With PBEsol on HSE06 geometries, we obtain for O_i in m-ZrO2 (charge +1, spin 1/2, about C1 symmetry, nucleus: Zr with 7 O at 2.07 to 2.27 Å, 3.25 Å from the atom with the most spin) (remark: this charge is never the stable one) a quadrupole coupling eQVzz/h of ⁹¹Zr of -14.5 MHz and a net spin on the atom (in its Voronoi cell) of 0.001 electrons.

Calculations on Pca2₁ HfO2 with 25% Ce on the cation sites (fully relaxed, one Hf24Ce8O64 special quasirandom structure (SQS), single-domain, x_1 along the long axis and x_3 along P, with P referenced to fluorite) with r2SCAN+rVV10 (remark: not checked against measurements) yield an elastic constant C11 of 345 GPa, an elastic constant C22 of 391 GPa, an elastic constant C33 of 382 GPa, an elastic constant C23 of 147 GPa, an elastic constant C13 of 127 GPa and an elastic constant C12 of 151 GPa.

With r2SCAN+rVV10//rev-vdW-DF2, we obtain for Al(N(CH3)2)3I* → Al(N(CH3)2)3* + I* on the Al-terminated Al3Ti(110) surface (remark: the same calculation in rev-vdW-DF2 missed its lab check) an activation barrier from the adsorbed reactant of 0.68 eV.

With r2SCAN ΔSCF on r2SCAN+rVV10 geometries, we obtain for a C atom (bonded to 3 H and O; one of 4 alike) of intact adsorbed Hf(OMe)4 on α-cristobalite SiO2(101) with 4.9 single silanols per nm² (coverage 0.61 per nm²) (remark: not checked against measurements) a core-level C 1s binding-energy shift (relative to C bonded to 3 H and O in gaseous Hf(OMe)4) of -0.58 eV, an initial-state part of the C 1s shift (relative to C bonded to 3 H and O in gaseous Hf(OMe)4) of 0.22 eV and a final-state (screening) part of the C 1s shift (relative to C bonded to 3 H and O in gaseous Hf(OMe)4) of -0.80 eV.